With PBEsol, we obtain for tetragonal Ag2BaO2 (space group I41/amd) a formation energy per atom of -1.15 eV/atom. With PET-OMAD-S (machine-learned potential), we obtain for orthorhombic In5PAsSb3 (space group Imm2) a formation energy per atom of -0.10 eV/atom. With PBEsol, we obtain for tetragonal PdIrNb2 (space group P4/mmm) a formation energy per atom of -0.46 eV/atom. With PBEsol, we obtain for tetragonal RuTi5 (space group P4/mmm) a formation energy per atom of -0.22 eV/atom.